{"formula": "PdMn2", "sg": "I4/mmm, no. 139", "xc": "r²SCAN", "calculated band gap [eV]": 0.00}